First-principles data

Within HSE06 on r2SCAN geometries, GaAlAs2:S (P-4m2, 6.25% of As sites, [S] = 1.4×10²¹ cm⁻³) (ordered alloy, periodic array of neutral dopants, at the undoped r2SCAN lattice, no spin-orbit coupling) (remark: this method missed its lab check) is found to have an absorption-edge blueshift of the pristine host in the rigid-band approximation (RBA) at equivalent electron doping of 0.486 eV, a m*_opt (undoped host, rigid bands, same electron concentration) of 0.356 mₑ and an unscreened plasmon energy of the undoped host at matched electron density in the rigid-band approximation (RBA) of 2.30 eV. the P63mc phase of InN incorporating 2.0×10²¹ O atoms per cm³ in place of 6.25% of its N atoms (periodic array of neutral dopants, at the undoped r2SCAN lattice, no spin-orbit coupling) was studied in r2SCAN meta-GGA (remark: the same calculation in HSE06 missed its lab check), where its optical gap widening in a charged cell of the undoped host with as many extra electrons and a uniform positive background equals 2.300 eV, its optical effective mass of the undoped host with the same number of electrons added in a jellium background equals 0.577 mₑ and its unscreened ħω_p (undoped host, same electron count, jellium background) equals 2.19 eV. Within LAK on r2SCAN geometries, GaAlAs2 (P-4m2) with Zn on 6.25% of the Al sites (6.8×10²⁰ cm⁻³) (ordered alloy, periodic array of neutral dopants, at the undoped r2SCAN lattice, no spin-orbit coupling) (remark: the same calculation in HSE06 missed its lab check) is found to have an absorption-edge blueshift of 0.141 eV, an optical effective mass of holes m*_opt of 0.506 mₑ and an unscreened Drude plasma energy of 1.36 eV. Within r2SCAN meta-GGA, Te-doped GaAlAs2 (P-4m2, 3.12% of As sites substituted, 6.8×10²⁰ cm⁻³) (ordered alloy, periodic array of neutral dopants, at the undoped r2SCAN lattice, no spin-orbit coupling) (remark: the same calculation in HSE06 missed its lab check) is found to have an absorption-edge blueshift of the pristine host in the rigid-band approximation (RBA) at equivalent electron doping of 0.374 eV, a m*_opt (undoped host, rigid bands, same electron concentration) of 0.329 mₑ and an unscreened plasmon energy of the undoped host at matched electron density in the rigid-band approximation (RBA) of 1.69 eV. Within r2SCAN meta-GGA, Zn2SnO4 (P4122) doped to 3.1×10²¹ cm⁻³ with Ga on the Zn sublattice (12.5% of sites) (periodic array of neutral dopants, site beside 6 O, at the undoped r2SCAN lattice, site symmetry 2, no spin-orbit coupling) (remark: the same calculation in HSE06 missed its lab check; another form is close in energy, and other methods may prefer it) is found to have an absorption-edge blueshift of the pristine host in the rigid-band approximation (RBA) at equivalent electron doping of 1.912 eV, a m*_opt (undoped host, rigid bands, same electron concentration) of 0.591 mₑ and an unscreened plasmon energy of the undoped host at matched electron density in the rigid-band approximation (RBA) of 2.68 eV.